W [Im-3m, cubic], solute Ru on the (110) surface, surface: vicinal (5 4 -1) (no reconstruction), step-edge direction: [1-11], terrace width: 11.6 Å, coverage: 1 Ru per 8.2 Å of step, reference: Ru substituted for top-layer W at mid-terrace by r2SCAN+rVV10 on rescaled PBEsol geometries (remark: not checked against measurements) → relative energy of the solute on a step-edge W lattice site -0.41 eV, site energy of the solute embedded in the lower terrace in place of a top-layer tungsten atom at the step foot 0.42 eV, energy of the adatom site at the step, with the extra W atom at its bulk chemical potential 0.04 eV, E_site (solute adatom on the terrace, μ_W = E_bulk per atom) 0.26 eV
Au [Fm-3m, cubic], Zr on Au's site at the coherent twin boundary on (111), referenced to the corresponding site in the bulk crystal by r2SCAN (VASP) (remark: not checked against measurements) → segregation energy in a hexagonally stacked layer 0.0 Å from the fault centre 0.041 eV, site energy ΔE in a cubic (ABC) stacking environment, 2.4 Å from the central plane of the planar defect -0.007 eV, site energy ΔE in a cubic (ABC) stacking environment, 4.8 Å from the central plane of the planar defect -0.003 eV